Computed values

Calculations on CaCrF5 (C2/c) with r2SCAN+U yield a dE_g/dP of 20.8 meV/GPa, a theoretical band gap volume deformation potential of -1.67 eV, a theoretical slope of the minimum direct gap vs. ln(V/V0) of -1.67 eV, a fractional change in magnetic moment per fractional change in volume of 0.05 and a K of 80.5 GPa.

Calculations on SrMn2P2O8 (P-1, No. 2) with r2SCAN+U yield a dE_g/dP of 9.4 meV/GPa, a theoretical band gap volume deformation potential of -0.78 eV, a theoretical slope of the minimum direct gap vs. ln(V/V0) of -1.05 eV, a fractional change in magnetic moment per fractional change in volume of 0.06 and a K of 83.5 GPa.

With DFT-r2SCAN, we obtain for Mg4B2S6O25 (P-3, No. 147) a dE_g/dP of 57.2 meV/GPa, a theoretical band gap volume deformation potential of -3.54 eV, a theoretical slope of the minimum direct gap vs. ln(V/V0) of -3.54 eV and a K of 61.9 GPa.

Calculations on BaMnSnSe4 (Fdd2) with r2SCAN+rVV10 yield a dE_g/dP of -16.7 meV/GPa, a theoretical band gap volume deformation potential of 0.53 eV, a theoretical slope of the minimum direct gap vs. ln(V/V0) of 0.53 eV, a fractional change in magnetic moment per fractional change in volume of 0.05 and a K of 31.8 GPa.

Calculations on Pd3Ca2O8 (R-3m, No. 166) with DFT-r2SCAN yield a dE_g/dP of -0.2 meV/GPa, a theoretical band gap volume deformation potential of 0.02 eV, a theoretical slope of the minimum direct gap vs. ln(V/V0) of -0.19 eV and a K of 127 GPa.

With DFT-r2SCAN, we obtain for Ag3SbS4 (Pmn21, No. 31) a dE_g/dP of 6.2 meV/GPa, a theoretical band gap volume deformation potential of -0.31 eV, a theoretical slope of the minimum direct gap vs. ln(V/V0) of -0.31 eV and a K of 50.4 GPa.

With r2SCAN+rVV10, we obtain for Al3GaSb4 (P-43m, No. 215) a dE_g/dP of 42.9 meV/GPa, a theoretical band gap volume deformation potential of -2.44 eV and a K of 57.0 GPa.

With DFT-r2SCAN, we obtain for Sr3TeO6 (R-3, No. 148) a dE_g/dP of 63.0 meV/GPa, a theoretical band gap volume deformation potential of -6.12 eV, a theoretical slope of the minimum direct gap vs. ln(V/V0) of -6.66 eV and a K of 97.1 GPa.

With r2SCAN+U, we obtain for CrCsF4 (P-62m, No. 189) a dE_g/dP of 3.3 meV/GPa, a theoretical band gap volume deformation potential of -0.10 eV, a theoretical slope of the minimum direct gap vs. ln(V/V0) of -0.10 eV, a fractional change in magnetic moment per fractional change in volume of 0.03 and a K of 32.1 GPa.

Calculations on ErPtSb (F-43m) with DFT-r2SCAN (remark: 4f levels left out) yield a dE_g/dP of 71.5 meV/GPa, a theoretical band gap volume deformation potential of -8.09 eV, a theoretical slope of the minimum direct gap vs. ln(V/V0) of -8.09 eV and a K of 113 GPa.

Calculations on V2Te2O7F2 (P-1, No. 2) with r2SCAN+U+rVV10 yield a dE_g/dP of -50.7 meV/GPa, a theoretical band gap volume deformation potential of 2.20 eV, a theoretical slope of the minimum direct gap vs. ln(V/V0) of 2.04 eV, a fractional change in magnetic moment per fractional change in volume of 0.20 and a K of 43.4 GPa.

With r2SCAN+U+rVV10, we obtain for FeH2C8O8F12 (P-1, No. 2) a dE_g/dP of -29.7 meV/GPa, a theoretical band gap volume deformation potential of 0.34 eV, a theoretical slope of the minimum direct gap vs. ln(V/V0) of 0.41 eV, a fractional change in magnetic moment per fractional change in volume of 0.01 and a K of 11.4 GPa.